Q: What does r2SCAN meta-GGA give for Cu4Au3Ga2 in C2/m, No. 12?
A: The real permittivity ε′ at 633 nm is -13 and the optical dielectric constant (imaginary part, 633 nm) is 13.